Q: What does r2SCAN give for ordered Mg0.8Zn0.2S in R3m (ε = +1.5% along [11-20], all other strain components zero)?
A: The reciprocal of the direction-averaged inverse hole effective mass is 0.724 m₀, the strain energy is 1.472 meV/atom and the uniaxial stress (tension positive) is 1.496 GPa.

Q: What does PBEsol give for HfSnO4 in P-4m2?
A: The reciprocal of the direction-averaged inverse hole effective mass is 1.707 m₀.

Q: What does PBEsol give for Zn4CdS2Se3 in Imm2?
A: The reciprocal of the direction-averaged inverse hole effective mass is 0.274 m₀.

Task: estimate the PBEsol result for Fe2Te3O12 in P21/c (remark: not the ground state).
Answer: reciprocal of the direction-averaged inverse hole effective mass 1.616 m₀, G_Hill 20.67 GPa, aggregate Young's modulus Y (VRH) 50.71 GPa, highest spin moment of any atom 3.833 μ_B, ν_VRH 0.227 and longitudinal sound velocity vl (polycrystalline) 3.639 km/s

Q: What does PBEsol give for Be2Cd3Te5 in Imm2?
A: The reciprocal of the direction-averaged inverse hole effective mass is 0.240 m₀, the G_Hill is 20.39 GPa, the aggregate Young's modulus Y (VRH) is 53.52 GPa, the ν_VRH is 0.312 and the longitudinal sound velocity vl (polycrystalline) is 3.612 km/s.

Q: What does WC give for vacancy-ordered double perovskite PtCs2Cl6 (-0.8% axial strain in the [110] direction) (remark: doubtful)?
A: The reciprocal of the direction-averaged inverse hole effective mass is 3.214 m₀.

Q: What does r²SCAN+D3(BJ) give for C46H44N6S2 in P-1 (remark: doubtful)?
A: The reciprocal of the direction-averaged inverse hole effective mass is 0.850 m₀.

Task: estimate the GLLB-SC result for Zn2PN3 in Cmc21 (-2.4% uniaxial strain along [100]).
Answer: reciprocal of the direction-averaged inverse hole effective mass 0.889 m₀